{"compound": "Cd2ZnHgS4", "space_group": "Pc", "system": "2 + 2 superlattice", "method": "DFT-LDA", "volume [Å3/atom]": 23}
{"compound": "YZn2Ga2", "space_group": "P4/nmm, tetragonal", "method": "PET-MAD-S 1.6 (machine-learned potential)", "volume [Å3/atom]": 18}